The reaction Ru(CO)3(tmm·H)* + H2 → RuH(CO)3* + tmm·H2 on β-Si3N4(0001) with 6.0 OH and 6.0 NH per nm², carrying the product of O-H* + Ru(tmm)(CO)3 → O-Ru(CO)3(tmm·H)* (1.50 nm² surface unit cell, gas-phase pressure of 10 Pa) was studied in transition-state theory on r2SCAN+rVV10 (remark: not checked against measurements; the slab has a lower form; with estimated vibrations), where its log10 of the frequency factor for reaction of the adsorbed molecule in s⁻¹ at 250 °C equals 10.6 and its log10 of the first-order rate constant for reaction of the adsorbed species, in s⁻¹, at 250 °C equals -0.5. Within transition-state theory on r2SCAN+rVV10, the reaction O-[C4H12NSi]* + Hf(MeCp)2Me(OMe) → O-Hf(MeCp)2(OMe)* + [C4H12NSi]Me (Hf(MeCp)2Me(OMe) = methoxo(methyl)bis(methylcyclopentadienyl)hafnium) at a full inhibitor layer of bis(dimethylamino)dimethylsilane (bound by SiMe2(NMe2)2 + H* → SiC4H12N* + C2H7N; 1.7 per nm²) on amorphous HfO2 with 6.7 OH per nm² (1.19 nm² cell, gas at 10 Pa) (remark: not checked against measurements; from a constrained structure, not a true saddle; one patch of a glass that a learned potential made; other bonds change too; with estimated vibrations) is found to have a log10 of the frequency factor for reaction of the adsorbed molecule in s⁻¹ at 250 °C of 10.8 and a log10 of the first-order rate constant for reaction of the adsorbed species, in s⁻¹, at 250 °C of -26.8. Within transition-state theory on r2SCAN+rVV10, the reaction Ru(C6H6)(chd) → RuC12H14(H)* (in which its Ru-C bond parts, with what it took from the surface in brackets; Ru(C6H6)(chd) = (benzene)(1,3-cyclohexadiene)ruthenium) on H-passivated Si(100)-2×1 with each dimer atom bonded to one H (1.18 nm² surface unit cell, gas-phase pressure of 10 Pa) (remark: this method missed its lab check on sticking probabilities; a lower path may exist; with estimated vibrations) is found to have a log10 of the frequency factor for reaction of the adsorbed molecule in s⁻¹ at 250 °C of 13.2 and a log10 of the first-order rate constant for reaction of the adsorbed species, in s⁻¹, at 250 °C of 0.4. The reaction O-H* + HfCp(OMe)3 → O-Hf(C5H5)(OMe)2* + MeOH (HfCp(OMe)3 = (cyclopentadienyl)trimethoxohafnium) on hydroxylated m-ZrO2(-111) with 4.5 bridging OH/nm² (1.33 nm² surface unit cell, gas-phase pressure of 10 Pa) was studied in transition-state theory on r2SCAN+rVV10 (remark: this method missed its lab check on sticking probabilities; a lower path may exist; includes a rearrangement of the surface; with estimated vibrations), where its log10 of the frequency factor for reaction of the adsorbed molecule in s⁻¹ at 250 °C equals 11.6 and its log10 of the first-order rate constant for reaction of the adsorbed species, in s⁻¹, at 250 °C equals 1.6.